Computed values

Crystal, Case, Functional, Remark, log10 of the unblocked reaction probability per gas-surface encounter at 300 °C (no blocking by the layer)
N2H4(ad) → 2 NH2(ad) on Mo(110) (CO precoverage: 7.1 nm⁻²), surface cell area 1.12 nm², harmonic transition-state theory on RPBE//rev-vdW-DF2, any barrier to entering the layer is left out, 0.0
the reaction Ru(EtCp)(dmpd)* → Ru(CH3C(CH)CHC(CH2)CH3)(EtCp)* + H* on Ru(0001) precovered with 7.5 CO per nm², "1.59 nm² cell, dmpd: 2,4-dimethylpentadienyl", harmonic transition-state theory on RPBE//rev-vdW-DF2, "any barrier to entering the layer is left out; may be too fast, as any rise to the separated fragments isn't counted", -29.1
the reaction (CH3)3CNH2* → CH3C(CH2)(CH3)NH2* + H* on Rh(111) precovered with 1.9 (Cp) per nm², 1.57 nm² cell, harmonic transition-state theory on r²SCAN+rVV10//rev-vdW-DF2, "the same calculation in rev-vdW-DF2 missed its lab check on clean surfaces' barriers; any barrier to entering the layer is left out; the slab's lower magnetic state isn't used; may be too fast, as any rise to the separated fragments isn't counted", 0.0
Ir(CH2CHCH2)(CO)3* → Ir(CO)3* + CH2CHCH2* on NH/Ir(111) (NH precoverage = 5.6 nm⁻²), surface cell area 1.61 nm², harmonic transition-state theory on RPBE//rev-vdW-DF2, "the layer has a lower arrangement that the search missed; the barrier may be far too high, as the path may not begin at the reactant's lowest pose; the layer rearranges into a higher form than its reference, and a lower one may exist; the search may have missed a lower arrangement of the layer; the barrier may be far too high, as the top wasn't joined to the reactant; no saddle, as the path falls straight to the products; may be too fast, as any rise to the separated fragments isn't counted", -13.3